First-principles data

1. B2 CuPd, Bi at the Pd position, 1 out of 16: PBEsol substitution energy 0.08 eV
2. Rh3RuOs2Ba3P6 in F222: r2SCAN+SOC heat of formation -1.04 eV per atom
3. Ga6Al9As2P10Sb3 in C2, middle pair: HSE06 a-axis lattice constant 5.634 angstrom, length of lattice vector b 28.16 angstrom, unit-cell edge length c 8.907 angstrom, closest separation of the As atom pair 5.388 angstrom
4. LaCoC in P21/c: LDA density of states within about 0.4 eV of the Fermi energy 0.521 states/eV per atom
5. (110)-oriented GaLiSi surface in F-43m, 22.6-Å-thick slab: TM (remark: doubtful: it includes the strain energy of another functional's geometry) surface formation energy 0.97 J/m²
6. (110)-oriented half-Heusler NiTiSb surface, 6.2-Å-thick slab: v2-sregTM E_vac − E_F 4.36 eV
7. (110)-oriented CuPdTiHf surface in P4mm, 9.1-Å-thick slab: LDA density of states within about 0.2 eV of the Fermi energy 0.744 states/eV per atom
8. (100)-oriented ReCaBa2O6 surface in I4/m, 8.8-Å-thick slab: r2SCAN+SOC theoretical band-gap energy 0.00 eV
9. TaZr2HfN4 in P3m1, neutral N vacancy (next to 3 Hf and 3 Zr), periodic cell with 32 atoms: r2SCAN density of states within about 0.4 eV of the Fermi energy 0.319 states/eV per atom
10. Sn2PtSc6 in P31m, neutral Pt interstitial, periodic cell with 27 atoms: HSE12s density of states within about 0.4 eV of the Fermi energy 0.749 states/eV per atom
11. VWSn in I4/mmm: PET-OMat-S (machine-learned potential) V/N 18.3 Å³ per atom
12. (110)-oriented In3Pt2Sr surface in Cmcm, 6.7-Å-thick slab: r2SCAN+SOC (remark: doubtful: it includes the strain energy of another functional's geometry) surface formation energy 0.72 J/m²
13. Fe4CoAl, (110) film, about 8 Å thick, with In for the outermost Al: HSE06 theoretical band-gap energy 0.00 eV
14. chalcopyrite silver thioaluminate, Ir at the Al position, 1 out of 8: r2SCAN+D3(BJ)-ATM total spin moment per cell 2 μB, largest atomic spin magnetic moment 0.955 μB
15. GeBi2S4 in R-3m: HLE17 electron effective mass m* 0.28 m0
16. CuAgSr in P-6m2: PET-OMAD-S (machine-learned potential) heat of formation -0.10 eV per atom
17. CuAlTiS4 in Imma, neutral Ti-on-Al antisite, 28-atom cell, from the pure elements: PET-OMAD-S (machine-learned potential) formation energy -1.25 eV
18. NiNb2Ge2 in C2/m: HSE12s density of states within about 0.2 eV of the Fermi energy 0.188 states/eV per atom
19. alpha-ZrI2 in P21/m, sheet, 4 layers: r2SCAN+D3(BJ) ionisation energy 4.10 eV
20. Ti2Sn in I4/mmm, neutral Ti-on-Sn antisite, 27-atom cell, Sn-rich: r2SCAN+D3(BJ) formation energy 1.48 eV
21. Mg2Ag3In in Cmmm, (010) surface, 6.9 Å film: HSE06 (remark: doubtful: it includes the strain energy of another functional's geometry) surface formation energy 0.69 J/m²
22. Ti2TaHfSe8 in Cm, 2D slab, layer number N = 1: HSE12s density of states within about 0.2 eV of the Fermi energy 0.283 states/eV per atom
23. (010)-oriented ordered Mg0.2Cd0.8Se surface in Cm, 8.6-Å-thick slab: PET-OMat-S+D3(BJ) (machine-learned potential) surface formation energy 0.48 J/m²
24. Ti3AuAl2 in P4/mmm, (110) surface, 4.0 Å film: r2SCAN density of states within about 0.2 eV of the Fermi energy 1.643 states/eV per atom
25. A15 V3Au in Pm-3n, Lu substituting for Au, 12.5% Lu: r2SCAN density of states within about 0.4 eV of the Fermi energy 1.286 states/eV per atom
26. (010)-oriented NiFeY2Ge4 surface in Amm2, 6.1-Å-thick slab: PBEsol (remark: doubtful) density of states within about 0.2 eV of the Fermi energy 0.774 states/eV per atom, DOS spin polarization near E_F -6.16 %, largest atomic spin magnetic moment 2.092 μB
27. MgCd3Se2Te2 in Cmm2: HSEsol theoretical widest DOS gap near the Fermi level E_F 1.589 eV, theoretical HOMO-LUMO gap 1.589 eV
28. LaYCu2Si2 in P-3m1: HSE12s+SOC theoretical band-gap energy 0.00 eV
29. (0001)-oriented Pt6Y2Si surface in R-3m, 5.8-Å-thick slab: PBEsol surface formation energy 1.17 J/m²
30. InCuPd2 in P4/mmm, neutral Cu vacancy, pure-element reservoirs, 32-atom supercell: r2SCAN+SOC formation energy 0.85 eV
31. ordered Ga0.25Al0.75P0.25Sb0.75 in R3m: PET-OMat-S (machine-learned potential) (remark: without LO-TO splitting) maximum zone-center phonon frequency (no LO-TO splitting) 412 cm^-1
32. Pt8Ru in I4/mmm, Rh at the Pt position (next to 10 Pt and 2 Ru), 1 out of 24: SCAN+rVV10 density of states within about 0.4 eV of the Fermi energy 1.441 states/eV per atom